{"compound": "CsNO3", "space_group": "Pmmn", "system": "(201) face", "method": "r2SCAN+rVV10", "specific surface energy [J/m^2]": 0.3}
{"compound": "La4SiO2", "space_group": "Cmcm", "system": "(130) face", "method": "r2SCAN", "specific surface energy [J/m^2]": 0.7}
{"compound": "LuTaO4", "space_group": "P2/c", "system": "(010) surface", "method": "r2SCAN", "specific surface energy [J/m^2]": 0.8}
{"compound": "BiGa2Se4", "space_group": "P4/nnc", "system": "(110) face", "method": "r2SCAN+rVV10", "specific surface energy [J/m^2]": 0.4}
{"compound": "AgZnGaS3", "space_group": "Cm", "system": "(010) surface", "method": "r2SCAN+rVV10", "specific surface energy [J/m^2]": 0.6}
{"compound": "TaPd5", "space_group": "Cmmm", "system": "(151) face", "method": "r2SCAN", "specific surface energy [J/m^2]": 1.8}
{"compound": "LaNi2In2", "space_group": "P4/nmm", "system": "(111) face, non-spin-polarized", "method": "r2SCAN", "specific surface energy [J/m^2]": 1.0}
{"compound": "CuHgInTe3", "space_group": "C2221", "system": "(510) face", "method": "r2SCAN", "specific surface energy [J/m^2]": 0.3}
{"compound": "AlTe", "space_group": "R3m", "system": "(0001) face", "method": "r2SCAN+rVV10", "specific surface energy [J/m^2]": 0.1}
{"compound": "Fe13Si2", "space_group": "P-1", "system": "(100) face", "method": "r2SCAN", "specific surface energy [J/m^2]": 2.4}
{"compound": "YV3O9", "space_group": "P21/m", "system": "(001) face", "method": "r2SCAN", "specific surface energy [J/m^2]": 0.5}
{"compound": "Mg3MnO4", "space_group": "I4/mmm", "system": "(001) face", "method": "r2SCAN+U", "specific surface energy [J/m^2]": 1.0}
{"compound": "HfVGe", "space_group": "I4/mmm", "system": "(114) face", "method": "r2SCAN", "specific surface energy [J/m^2]": 2.2}
{"compound": "LiHgVO4", "space_group": "P-421m", "system": "(001) face", "method": "r2SCAN+rVV10", "specific surface energy [J/m^2]": 0.3}
{"compound": "Nb4GaC3", "space_group": "P63/mmc", "system": "(10-10) face", "method": "r2SCAN", "specific surface energy [J/m^2]": 2.2}
{"compound": "Ag2CdSiSe3S", "space_group": "Cm", "system": "(11-2) face", "method": "r2SCAN", "specific surface energy [J/m^2]": 0.4}
{"compound": "CaAs2", "space_group": "I4122", "system": "(321) face", "method": "r2SCAN", "specific surface energy [J/m^2]": 0.4}
{"compound": "SrAl2O4", "space_group": "P21", "system": "(001) face", "method": "r2SCAN", "specific surface energy [J/m^2]": 1.3}
{"compound": "K4OsO5", "space_group": "C2", "system": "(11-1) face", "method": "r2SCAN", "remark": "may be polar", "specific surface energy [J/m^2]": 0.4}
{"compound": "ZrMo7", "space_group": "Im-3m", "system": "(411) face", "method": "r2SCAN", "specific surface energy [J/m^2]": 3.1}
{"compound": "K2Sn3O7", "space_group": "Pnma", "system": "(001) face", "method": "r2SCAN", "specific surface energy [J/m^2]": 0.7}
{"compound": "SrZnSe2", "space_group": "P-4m2", "system": "(113) surface", "method": "r2SCAN+rVV10", "remark": "perhaps lowered by a distortion", "specific surface energy [J/m^2]": 0.3}
{"compound": "V4SiC2", "space_group": "Cmcm", "system": "(131) face", "method": "r2SCAN", "specific surface energy [J/m^2]": 2.4}
{"compound": "AgCuGa2Te2S2", "space_group": "C2", "system": "(20-1) face", "method": "r2SCAN+rVV10", "specific surface energy [J/m^2]": 0.4}